Calculated properties

crystal & symmetry & theory & mean distance from the Si site to its 3 nearest neighbours [Å] \\
\hline
N3 P1 Si2 & P21 & DFT-r2SCAN & 1.795 \\